DFT results

[r2SCAN ΔSCF on r2SCAN+rVV10 geometries] AlN(10-10) (clean surface), surface Al atom (bonded to 3 N, and to Cl of the adsorbate; 0.1 Å below the adsorbate-free surface's top heavy atom) beside reacted SiHCl3 (split into Cl2HSi (on Al and N) and Cl (on Al)), coverage 1.08 per nm² (remark: its lab check passed, but had no case like this; its calibration, in a metal, may not carry over; other products may be lower): EB(Al 2p3/2) (adsorbate-free surface E_vac = 0, calibrated to one experimental line) = 78.01 eV
[PBEsol ΔSCF on r2SCAN+rVV10 geometries] clean Al(111), surface Al atom (bonded to 9 Al, and to F of the adsorbate; 0.2 Å above the adsorbate-free surface's top heavy atom) beside reacted ClF3 (split into Cl (on Al) and 3 × F (on Al)), coverage 0.91 per nm² (remark: its lab check passed, but had no case like this; other products may be lower): Al 2p3/2 binding energy (referenced to the Fermi level, calibrated to one measured line) = 73.24 eV, aluminum 2p3/2 core-electron binding energy shift (ΔCEBE) from the same level in the substrate = 0.59 eV
[PBEsol ΔSCF on r2SCAN+rVV10 geometries] fluorinated α-Al2O3(0001), with 15.3 bridging F per nm², surface Al atom (bonded to 2 F and 3 O, and to C of the adsorbate; 0.8 Å below the adsorbate-free surface's top heavy atom) beside reacted CH2 (turned into CH2F (with F from the slab, on Al)), coverage 0.73 per nm² (remark: its lab check passed, but had no case like this; its calibration, in a metal, may not carry over; other products may be lower): EB(Al 2p3/2) (adsorbate-free surface E_vac = 0, calibrated to one experimental line) = 80.90 eV